Relaxed structures from a DFT study of Sc on Hf's site near the interface of monoclinic HfO2(001) on amorphous SiO2

They can include metastable forms and reference structures, such as a clean host or a free molecule. Learned potentials proposed many of the starting structures, and made any amorphous part.

A periodic cell (Hf49O178ScSi39, charge +2, net moment 1 μB), relaxed in r2SCAN:
267
Lattice="11.4649 0 0 0.1224 11.5557 0 0 0 26.6217" pbc="T T T"
O 0.547 4.06 0.016
O 10.499 1.794 0.076
O 1.195 6.702 0.064
O 2.989 8.63 0.137
O 7.961 8.836 0.126
O 3.506 11.332 0.109
O 6.028 4.182 0.183
O 2.788 2.275 0.546
O 0.65 9.242 0.475
O 7.435 0.244 0.636
O 9.644 5.235 0.557
O 5.613 6.751 0.723
Hf 5.673 11.339 0.725
Hf 10.036 8.975 0.96
Sc 3.673 6.801 1.089
Hf 0.764 2.193 1.21
Hf 7.741 4.507 1.196
Hf 9.13 0.752 1.378
Hf 4.602 3.162 1.482
Hf 0.156 5.536 1.588
Hf 2.43 10.058 1.574
O 8.277 2.709 1.72
Hf 6.854 7.916 1.65
O 1.202 0.283 1.77
O 3.603 4.881 1.808
O 5.832 9.634 1.845
O 10.683 7.316 1.987
O 5.447 1.414 2.385
O 10.128 10.659 2.391
O 0.919 3.733 2.53
O 7.8 6.103 2.467
O 3.295 8.333 2.62
O 10.799 1.72 2.715
O 8.634 8.615 2.704
O 6.276 4.011 2.754
O 1.645 6.255 2.83
O 3.894 10.926 2.778
O 10.368 5.093 3.227
O 8.154 0.556 3.269
O 3.518 2.815 3.273
O 1.247 9.709 3.274
O 5.897 7.529 3.461
Hf 0.336 11.531 3.648
Hf 7.131 2.274 3.661
Hf 2.61 4.62 3.711
Hf 9.52 6.941 3.708
Hf 4.848 9.3 3.758
Hf 3.978 1 4.056
Hf 10.862 3.319 4.149
Hf 1.78 7.908 4.147
Hf 8.677 10.274 4.08
Hf 6.324 5.65 4.17
O 1.94 0.744 4.412
O 6.663 10.013 4.428
O 8.847 3.035 4.463
O 4.327 5.366 4.481
O 11.236 7.545 4.568
O 5.88 1.293 5.032
O 10.557 10.521 5.042
O 1.306 3.606 5.103
O 8.232 5.907 5.107
O 3.668 8.22 5.184
O 11.148 1.443 5.32
O 6.594 3.757 5.351
O 2.069 6.05 5.417
O 8.95 8.367 5.359
O 4.381 10.692 5.356
O 3.601 1.993 5.928
O 8.288 11.264 5.912
O 10.495 4.35 5.957
O 5.967 6.56 6.046
O 1.378 8.93 5.96
Hf 1.591 1.708 6.284
Hf 8.478 4.037 6.33
Hf 10.849 8.6 6.344
Hf 6.294 10.934 6.293
Hf 3.939 6.331 6.378
Hf 9.905 0.396 6.7
Hf 5.33 2.72 6.71
Hf 0.768 5.033 6.785
Hf 7.709 7.326 6.779
Hf 3.123 9.629 6.767
O 2.126 11.406 7.042
O 8.964 2.215 7.107
O 4.364 4.499 7.131
O 6.701 9.091 7.085
O 11.315 6.828 7.23
O 6.217 1.018 7.651
O 1.659 3.326 7.711
O 10.89 10.257 7.653
O 8.574 5.629 7.76
O 4.004 7.918 7.785
O 0.097 1.277 7.938
O 4.785 10.494 7.941
O 7.013 3.608 7.977
O 2.444 5.889 8.043
O 9.353 8.18 8.014
O 8.837 0.075 8.508
O 4.306 2.414 8.552
O 11.167 4.689 8.637
O 2.047 9.287 8.599
O 6.674 7.021 8.691
Hf 7.916 1.859 8.895
Hf 5.672 8.785 8.945
Hf 1.083 11.102 8.878
Hf 3.33 4.169 8.961
Hf 10.231 6.501 9.065
Hf 4.708 0.575 9.286
Hf 9.382 9.819 9.344
Hf 0.159 2.865 9.368
Hf 7.103 5.184 9.425
Hf 2.486 7.484 9.44
O 2.706 0.254 9.648
O 7.393 9.559 9.692
O 9.637 2.429 9.869
O 5.08 4.892 9.858
O 0.509 7.108 9.932
O 6.594 0.837 10.25
O 11.275 10.091 10.227
O 2.045 3.119 10.296
O 8.969 5.367 10.39
O 4.404 7.721 10.424
O 0.46 0.966 10.53
O 7.329 3.287 10.525
O 5.152 10.213 10.519
O 2.793 5.571 10.642
O 9.635 7.939 10.7
O 4.323 1.568 11.098
O 8.975 10.97 11.111
O 2.098 8.756 11.197
O 11.278 3.794 11.294
Hf 2.317 1.161 11.527
O 6.708 6.085 11.528
Hf 9.219 3.634 11.595
Hf 4.712 5.901 11.639
Hf 7.076 10.49 11.58
Hf 11.471 8.345 11.695
Hf 10.611 0.034 11.846
Hf 6.133 2.202 11.791
Hf 1.609 4.49 11.991
Hf 3.967 9.439 11.96
O 7.463 8.76 12.333
O 2.989 11.046 12.287
Hf 8.368 7.045 12.384
O 4.969 3.836 12.495
O 1.531 7.214 12.591
O 10.934 9.896 12.742
O 9.637 1.675 12.814
O 7.212 0.69 12.876
O 2.535 2.843 12.871
O 7.611 3.098 13.039
O 0.719 0.665 13.133
O 9.411 4.955 13.077
O 10.448 7.155 13.144
O 4.11 7.7 13.075
O 5.465 10.514 13.091
O 3.219 5.441 13.223
O 4.768 1.566 13.644
Si 3.998 3.054 13.573
O 0.581 5.079 13.553
Si 2.769 6.944 13.645
Si 8.242 1.732 13.663
Si 10.603 5.681 13.917
Si 5.052 0.026 14.286
O 1.593 9.845 14.277
O 8.057 6.952 14.351
Si 0.85 11.32 14.478
O 3.885 3.577 15.047
O 2.316 7.429 15.115
O 3.952 10.972 15.102
O 10.812 11.082 15.084
O 8.196 1.711 15.28
O 6.172 0.236 15.406
O 10.461 5.423 15.505
O 8.945 9.165 15.488
Si 1.584 8.823 15.554
O 1.58 0.466 15.684
Si 8.222 7.717 15.756
O 11.49 8.653 15.916
Si 10.333 9.808 15.99
Si 6.891 1.406 16.255
Si 2.913 11.136 16.324
O 5.974 2.746 16.41
O 6.778 7.912 16.425
Si 4.596 3.615 16.494
O 2.389 9.636 16.715
O 4.798 5.183 16.799
O 9.062 6.948 16.935
Si 10.282 5.899 17.052
O 3.508 2.997 17.499
O 0.184 6.606 17.545
O 10.195 10.316 17.498
O 3.444 0.349 17.568
O 4.569 7.747 17.638
O 7.208 0.826 17.723
Si 6.069 8.377 17.788
Si 4.211 6.186 17.939
O 6.282 9.969 17.868
O 2.633 6.002 18.117
O 10.015 4.743 18.197
Si 3.07 1.719 18.369
O 1.491 1.709 18.671
Si 7.018 11.124 18.735
Si 1.218 6.401 18.764
Si 10.046 10.598 19.07
O 6.63 7.783 19.206
O 4.974 5.735 19.29
O 10.723 0.395 19.426
O 8.451 10.702 19.382
O 1.364 7.762 19.603
O 3.963 1.781 19.696
Si 10.702 4.425 19.669
O 0.645 5.229 19.719
Si 0.362 1.499 19.821
O 11.003 2.872 19.944
O 10.746 9.4 19.917
O 5.948 11.448 19.899
Si 6.129 6.526 20.088
O 7.383 5.567 20.362
O 1.806 10.181 20.437
Si 0.739 8.951 20.474
Si 4.795 0.836 20.7
O 9.786 4.894 20.926
O 1.155 1.058 21.189
O 5.452 6.904 21.53
O 3.651 0.041 21.564
O 5.772 1.771 21.571
Si 8.327 5.057 21.565
Si 2.169 11.295 21.569
O 5.156 4.273 22.003
O 0.592 8.493 22.031
O 7.707 3.64 22.116
Si 6.202 3.083 22.371
Si 5.004 5.776 22.596
O 8.307 6.169 22.776
O 1.681 10.67 23.013
O 3.522 5.963 23.18
Si 0.791 9.339 23.389
O 6.055 2.63 23.935
O 5.964 5.841 23.902
Si 7.376 6.573 24.05
O 10.81 9.71 24.005
O 10.181 0.62 24.303
O 1.603 4.708 24.255
O 7.125 8.139 24.306
O 11.243 2.919 24.385
Si 3.085 5.204 24.537
O 8.302 10.386 24.505
O 1.484 8.443 24.553
O 3.608 1.468 24.656
O 10.609 5.412 24.745
Si 9.839 10.702 24.799
Si 4.816 2.555 24.934
O 4.04 3.971 24.952
Si 0.276 4.311 25.029
Si 11.115 1.552 25.181
Si 7.29 9.405 25.309
O 8.077 5.964 25.407
O 1.16 1.046 25.672
O 5.956 10.192 25.73
Si 9.648 6.148 25.8
O 3.147 6.216 25.81
Si 2.783 1.083 25.994
O 10.121 7.649 26.019
Si 1.537 8.226 26.141
O 5.295 2.006 26.417
O 9.995 10.731 26.428

A periodic cell (Hf49O178ScSi39, charge +3), relaxed in r2SCAN:
267
Lattice="11.4649 0 0 0.1224 11.5557 0 0 0 26.6217" pbc="T T T"
O 0.558 4.041 0.005
O 10.503 1.756 0.094
O 3.049 8.546 0.115
O 8.045 8.787 0.089
O 3.479 11.277 0.065
O 6.203 4.088 0.307
O 9.687 5.207 0.521
O 0.717 9.172 0.461
O 7.486 0.2 0.616
O 2.798 2.242 0.59
O 5.558 6.97 0.595
Hf 5.708 11.362 0.696
Hf 10.071 8.942 0.955
Hf 0.797 2.146 1.205
Hf 7.803 4.422 1.238
Sc 3.765 6.835 1.229
Hf 9.152 0.716 1.398
Hf 4.769 3.167 1.437
Hf 0.116 5.459 1.614
Hf 6.866 7.918 1.606
Hf 2.476 10.045 1.563
O 1.221 0.23 1.773
O 8.35 2.616 1.82
O 3.745 4.88 1.845
O 5.904 9.666 1.887
O 10.731 7.272 1.99
O 5.519 1.401 2.397
O 7.794 6.116 2.445
O 10.18 10.616 2.394
O 0.946 3.708 2.528
O 3.321 8.347 2.63
O 10.853 1.679 2.737
O 1.7 6.248 2.724
O 8.681 8.594 2.699
O 6.354 3.965 2.831
O 3.918 10.924 2.773
O 10.36 5.035 3.197
O 8.184 0.485 3.288
O 3.583 2.805 3.283
O 1.279 9.676 3.277
O 5.852 7.481 3.4
Hf 0.37 11.49 3.649
Hf 7.186 2.223 3.68
Hf 2.671 4.584 3.659
Hf 9.524 6.92 3.69
Hf 4.894 9.298 3.747
Hf 4.013 1.002 4.042
Hf 6.353 5.632 4.147
Hf 1.797 7.876 4.136
Hf 8.714 10.229 4.084
Hf 10.903 3.264 4.157
O 1.973 0.73 4.412
O 8.896 2.981 4.508
O 4.357 5.341 4.494
O 6.703 9.949 4.467
O 11.255 7.509 4.563
O 5.905 1.255 5.051
O 1.34 3.57 5.101
O 8.252 5.882 5.09
O 10.589 10.484 5.055
O 3.686 8.196 5.178
O 11.177 1.414 5.33
O 6.63 3.73 5.383
O 2.084 6.022 5.379
O 8.973 8.332 5.357
O 4.404 10.659 5.363
O 10.526 4.348 5.944
O 8.317 11.243 5.924
O 3.634 1.954 5.955
O 5.99 6.559 6.034
O 1.408 8.876 5.988
Hf 1.627 1.679 6.277
Hf 8.507 4.019 6.323
Hf 3.965 6.316 6.345
Hf 10.873 8.576 6.336
Hf 6.318 10.922 6.29
Hf 9.929 0.381 6.696
Hf 5.361 2.705 6.708
Hf 0.794 5.007 6.754
Hf 7.724 7.316 6.766
Hf 3.155 9.604 6.762
O 2.118 11.351 7.034
O 9.005 2.211 7.132
O 4.374 4.483 7.128
O 6.721 9.078 7.102
O 11.338 6.802 7.231
O 6.243 1.006 7.665
O 1.686 3.314 7.71
O 8.588 5.628 7.748
O 10.915 10.239 7.662
O 4.022 7.895 7.788
O 0.123 1.265 7.94
O 4.8 10.485 7.943
O 7.041 3.599 7.984
O 2.454 5.884 8.025
O 9.378 8.169 8.01
O 8.861 0.073 8.506
O 4.365 2.424 8.586
O 11.193 4.673 8.64
O 6.686 7.016 8.7
O 2.114 9.28 8.715
Hf 7.935 1.854 8.893
Hf 3.339 4.14 8.936
Hf 5.69 8.78 8.937
Hf 1.104 11.083 8.876
Hf 10.248 6.478 9.041
Hf 4.727 0.564 9.279
Hf 9.393 9.821 9.314
Hf 0.168 2.84 9.357
Hf 7.123 5.174 9.4
Hf 2.486 7.418 9.408
O 2.716 0.329 9.587
O 7.409 9.581 9.676
O 5.078 4.911 9.845
O 9.65 2.406 9.896
O 0.498 7.145 9.95
O 11.284 10.066 10.24
O 6.611 0.845 10.261
O 2.061 3.079 10.297
O 8.984 5.34 10.35
O 0.473 0.946 10.523
O 7.332 3.292 10.527
O 4.373 7.742 10.458
O 5.184 10.218 10.512
O 2.764 5.551 10.627
O 9.573 7.944 10.706
O 4.339 1.503 11.141
O 8.991 10.984 11.094
O 11.289 3.753 11.311
Hf 2.332 1.132 11.51
O 6.707 6.075 11.534
O 2.087 8.471 11.512
Hf 9.221 3.65 11.589
Hf 4.72 5.885 11.608
Hf 7.101 10.533 11.55
Hf 11.319 8.395 11.684
Hf 10.605 0.089 11.846
Hf 6.142 2.214 11.792
Hf 1.618 4.434 11.966
Hf 4.089 9.44 12.007
O 2.874 10.887 12.084
O 7.363 8.775 12.313
Hf 8.294 7.075 12.424
O 4.946 3.84 12.466
O 1.635 7.444 12.477
O 10.879 9.946 12.749
O 9.645 1.696 12.839
O 7.221 0.712 12.883
O 2.538 2.825 12.898
O 7.62 3.123 13.041
O 9.425 5.02 13.037
O 0.746 0.668 13.125
O 5.451 10.575 13.092
O 3.18 5.483 13.17
O 10.392 7.256 13.181
O 4.161 7.716 13.151
O 0.612 5.299 13.418
Si 4.005 3.07 13.584
O 4.77 1.593 13.685
Si 8.243 1.756 13.68
Si 2.817 6.97 13.665
Si 10.608 5.757 13.878
Si 5.051 0.058 14.322
O 1.554 9.855 14.266
O 7.953 6.988 14.366
Si 0.823 11.333 14.48
O 3.949 3.705 15.015
O 2.216 7.42 15.075
O 3.923 10.988 15.081
O 10.776 11.116 15.069
O 8.184 1.733 15.293
O 6.172 0.24 15.435
O 10.491 5.447 15.451
Si 1.524 8.836 15.543
O 8.892 9.193 15.461
O 1.554 0.461 15.691
Si 8.163 7.754 15.772
O 11.433 8.689 15.904
Si 10.274 9.845 15.974
Si 6.886 1.424 16.278
Si 2.889 11.126 16.32
O 5.958 2.755 16.415
Si 4.592 3.639 16.5
O 6.755 7.954 16.507
O 2.371 9.618 16.689
O 4.81 5.179 16.907
O 9.043 6.955 16.886
Si 10.267 5.918 17
O 3.448 2.967 17.401
O 0.147 6.647 17.507
O 10.121 10.351 17.477
O 3.418 0.328 17.567
O 4.509 7.761 17.631
O 7.202 0.846 17.741
Si 5.991 8.422 17.843
O 6.2 10.017 17.904
Si 4.147 6.21 17.981
O 9.988 4.752 18.121
O 2.565 5.993 18.069
Si 3.023 1.721 18.324
O 1.441 1.712 18.604
Si 1.169 6.435 18.735
Si 6.979 11.157 18.761
Si 9.998 10.622 19.056
O 6.477 7.868 19.303
O 10.666 0.427 19.394
O 4.809 5.832 19.401
O 8.407 10.7 19.392
O 1.363 7.811 19.541
O 3.919 1.83 19.645
Si 10.633 4.456 19.615
O 0.552 5.302 19.708
Si 0.312 1.534 19.761
O 10.966 2.911 19.874
O 10.726 9.424 19.878
O 5.934 11.535 19.927
Si 5.978 6.609 20.189
O 7.238 5.644 20.397
Si 0.732 8.993 20.416
O 1.774 10.244 20.378
Si 4.74 0.913 20.687
O 9.658 4.889 20.834
O 1.112 1.125 21.129
O 3.597 0.102 21.529
Si 8.237 5.102 21.537
Si 2.119 11.366 21.511
O 5.655 1.877 21.583
O 5.324 6.963 21.653
O 0.616 8.523 21.973
O 7.577 3.72 22.123
O 4.981 4.342 22.134
Si 6.081 3.166 22.415
O 8.325 6.218 22.735
Si 4.949 5.843 22.755
O 1.605 10.758 22.948
Si 0.787 9.392 23.316
O 3.545 6.083 23.528
O 6.034 5.825 23.947
O 5.979 2.685 23.972
Si 7.424 6.606 24.031
O 10.802 9.644 23.975
O 1.63 4.539 24.228
O 10.217 0.562 24.299
O 7.129 8.166 24.26
O 11.188 2.864 24.389
O 1.594 8.573 24.471
O 8.315 10.39 24.515
O 3.507 1.572 24.629
Si 3.024 5.119 24.697
O 10.651 5.38 24.698
Si 9.861 10.655 24.792
Si 4.785 2.543 25.009
Si 0.264 4.239 25.009
Si 11.113 1.502 25.2
O 4.069 4.022 25.24
Si 7.315 9.389 25.303
O 8.158 6.048 25.374
O 1.16 1.041 25.715
Si 9.717 6.131 25.772
O 5.981 10.15 25.756
Si 2.799 1.083 26.006
O 10.313 7.585 26.038
Si 1.618 8.308 26.037
O 2.707 6.008 26.132
O 1.358 6.604 26.286
O 5.211 1.81 26.41
O 10.06 10.666 26.415

A periodic cell (Hf49O178ScSi39, charge +1), relaxed in r2SCAN:
267
Lattice="11.4649 0 0 0.1224 11.5557 0 0 0 26.6217" pbc="T T T"
O 0.544 4.049 0.004
O 10.498 1.757 0.094
O 3.043 8.553 0.102
O 8.039 8.796 0.09
O 3.477 11.289 0.051
O 6.211 4.103 0.308
O 0.708 9.178 0.449
O 9.673 5.215 0.512
O 7.476 0.212 0.61
O 2.783 2.258 0.573
O 5.558 6.997 0.569
Hf 5.697 11.374 0.73
Hf 10.064 8.95 0.967
Hf 0.787 2.152 1.215
Sc 3.774 6.847 1.234
Hf 7.803 4.427 1.258
Hf 9.139 0.725 1.411
Hf 4.774 3.181 1.451
Hf 0.107 5.464 1.627
Hf 6.863 7.916 1.618
Hf 2.471 10.055 1.56
O 1.222 0.245 1.76
O 8.355 2.623 1.823
O 3.759 4.899 1.839
O 5.92 9.675 1.889
O 10.722 7.276 1.978
O 5.519 1.406 2.391
O 7.786 6.122 2.449
O 10.169 10.621 2.377
O 0.939 3.711 2.527
O 3.317 8.363 2.614
O 10.848 1.679 2.739
O 1.7 6.246 2.705
O 8.678 8.595 2.7
O 3.928 10.935 2.743
O 6.351 3.964 2.838
O 10.349 5.038 3.191
O 1.262 9.684 3.232
O 8.171 0.49 3.282
O 3.575 2.816 3.258
O 5.823 7.475 3.377
Hf 7.189 2.235 3.709
Hf 2.669 4.597 3.672
Hf 9.521 6.928 3.71
Hf 0.373 11.502 3.657
Hf 4.893 9.311 3.751
Hf 4.012 1.015 4.047
Hf 1.796 7.891 4.128
Hf 8.707 10.237 4.097
Hf 10.904 3.273 4.18
Hf 6.345 5.639 4.174
O 1.973 0.731 4.4
O 8.898 2.98 4.515
O 4.355 5.327 4.506
O 11.255 7.505 4.547
O 6.704 9.932 4.471
O 5.905 1.27 5.045
O 10.581 10.509 5.034
O 1.346 3.597 5.091
O 8.254 5.894 5.091
O 3.684 8.213 5.159
O 11.187 1.429 5.335
O 4.415 10.69 5.333
O 6.64 3.745 5.391
O 2.088 6.05 5.367
O 8.987 8.344 5.359
O 3.631 1.999 5.913
O 10.528 4.357 5.937
O 1.39 8.945 5.889
O 8.312 11.26 5.912
O 5.985 6.589 6.019
Hf 1.628 1.701 6.296
Hf 10.882 8.585 6.345
Hf 6.313 10.926 6.308
Hf 8.511 4.019 6.356
Hf 3.952 6.327 6.376
Hf 9.927 0.381 6.717
Hf 5.349 2.721 6.732
Hf 3.137 9.618 6.744
Hf 0.803 5.029 6.781
Hf 7.725 7.32 6.792
O 2.169 11.411 7.036
O 9.004 2.207 7.136
O 4.408 4.511 7.147
O 6.752 9.099 7.11
O 11.346 6.824 7.219
O 10.905 10.242 7.633
O 6.236 1.013 7.66
O 1.681 3.319 7.704
O 8.595 5.625 7.749
O 4.029 7.925 7.765
O 0.128 1.257 7.945
O 4.803 10.489 7.927
O 7.046 3.592 7.998
O 2.464 5.89 8.017
O 9.376 8.162 8.024
O 8.843 0.048 8.511
O 4.304 2.409 8.547
O 2.017 9.264 8.486
O 11.176 4.676 8.602
O 6.685 7.005 8.67
Hf 7.935 1.843 8.916
Hf 1.111 11.082 8.882
Hf 3.343 4.188 8.98
Hf 5.686 8.781 8.952
Hf 10.25 6.484 9.068
Hf 4.717 0.571 9.294
Hf 0.178 2.867 9.375
Hf 7.118 5.181 9.436
Hf 9.389 9.797 9.364
Hf 2.507 7.531 9.459
O 2.722 0.226 9.671
O 7.403 9.511 9.733
O 9.656 2.406 9.875
O 5.111 4.874 9.861
O 0.54 7.081 9.913
O 11.27 10.106 10.198
O 6.603 0.823 10.255
O 2.04 3.158 10.303
O 8.987 5.342 10.367
O 4.446 7.714 10.391
O 0.478 0.971 10.539
O 7.349 3.271 10.537
O 5.147 10.216 10.513
O 2.84 5.588 10.624
O 9.693 7.9 10.722
O 4.33 1.592 11.08
O 2.122 8.835 11.09
O 8.975 10.949 11.127
O 11.265 3.852 11.255
Hf 2.322 1.203 11.541
O 6.733 6.106 11.515
Hf 9.226 3.614 11.595
Hf 4.721 5.91 11.629
Hf 7.064 10.464 11.609
Hf 0.111 8.251 11.702
Hf 6.139 2.188 11.8
Hf 10.755 11.536 11.826
Hf 3.858 9.465 11.904
Hf 1.559 4.586 12.037
Hf 8.399 7.036 12.415
O 7.527 8.768 12.383
O 3.025 11.135 12.364
O 5.012 3.849 12.47
O 1.458 6.874 12.552
O 11.005 9.835 12.7
O 9.646 1.657 12.793
O 7.22 0.667 12.881
O 2.547 2.89 12.86
O 4.004 7.72 13.009
O 0.702 0.668 13.133
O 7.615 3.073 13.053
O 9.344 4.959 13.072
O 5.458 10.517 13.089
O 10.472 7.092 13.188
O 3.285 5.401 13.255
Si 4.01 3.112 13.549
O 4.77 1.599 13.632
Si 2.706 6.89 13.582
Si 8.258 1.706 13.652
O 0.468 4.789 13.654
Si 10.58 5.595 13.933
Si 5.027 0.043 14.258
O 1.589 9.832 14.254
O 8.005 6.96 14.383
Si 0.83 11.303 14.455
O 3.954 3.62 15.035
O 10.775 11.06 15.027
O 2.261 7.403 15.055
O 3.933 11.011 15.106
O 8.211 1.681 15.274
O 6.143 0.252 15.395
O 10.358 5.401 15.524
Si 1.565 8.798 15.519
O 8.904 9.173 15.507
O 1.525 0.422 15.701
Si 8.169 7.731 15.777
O 11.47 8.659 15.903
Si 10.309 9.809 15.964
Si 6.895 1.399 16.234
Si 2.882 11.107 16.314
O 6.006 2.753 16.431
Si 4.62 3.606 16.493
O 6.738 7.94 16.483
O 2.389 9.591 16.684
O 4.813 5.156 16.895
Si 10.208 5.905 17.048
O 9.006 6.973 16.967
O 3.494 2.952 17.435
O 0.117 6.608 17.529
O 10.194 10.352 17.467
O 3.372 0.303 17.595
O 4.501 7.733 17.638
O 7.21 0.809 17.703
Si 5.986 8.394 17.823
O 6.188 9.989 17.914
Si 4.141 6.178 17.964
O 2.558 5.965 18.076
O 9.943 4.752 18.196
Si 3.021 1.71 18.329
O 1.437 1.757 18.615
Si 1.159 6.41 18.735
Si 6.989 11.138 18.731
Si 10.021 10.618 19.035
O 6.482 7.832 19.283
O 10.675 0.427 19.405
O 4.809 5.794 19.387
O 8.424 10.682 19.357
O 1.36 7.79 19.538
O 3.905 1.802 19.665
Si 10.627 4.451 19.661
O 0.554 5.287 19.734
Si 0.319 1.538 19.771
O 10.959 2.904 19.93
O 10.737 9.426 19.881
O 5.965 11.537 19.917
Si 5.976 6.578 20.169
O 7.238 5.617 20.397
Si 0.741 8.981 20.408
O 1.794 10.223 20.372
Si 4.757 0.893 20.682
O 9.669 4.89 20.895
O 1.138 1.107 21.125
O 3.624 0.067 21.531
Si 2.141 11.346 21.503
O 5.664 1.867 21.584
Si 8.229 5.104 21.558
O 5.316 6.942 21.631
O 0.622 8.514 21.968
O 7.573 3.721 22.146
O 4.977 4.33 22.134
Si 6.077 3.156 22.423
Si 4.939 5.835 22.746
O 8.296 6.242 22.734
O 1.619 10.745 22.939
Si 0.784 9.389 23.309
O 3.528 6.076 23.507
O 6.016 5.835 23.942
O 10.794 9.658 23.947
O 5.972 2.679 23.977
Si 7.402 6.627 24.038
O 1.616 4.544 24.23
O 10.206 0.568 24.295
O 7.096 8.183 24.268
O 11.177 2.869 24.392
O 1.582 8.57 24.466
O 8.309 10.387 24.507
O 3.501 1.584 24.626
Si 3.013 5.125 24.693
O 10.636 5.383 24.693
Si 9.855 10.656 24.787
Si 4.777 2.551 25.017
Si 0.25 4.245 25.015
Si 11.105 1.504 25.204
O 4.068 4.035 25.222
Si 7.301 9.405 25.318
O 8.149 6.064 25.364
O 1.152 1.035 25.693
Si 9.707 6.144 25.771
O 5.973 10.175 25.762
Si 2.788 1.092 26.004
O 10.304 7.598 26.024
Si 1.61 8.311 26.036
O 2.706 6.017 26.123
O 1.353 6.608 26.272
O 5.203 1.828 26.416
O 10.06 10.662 26.402
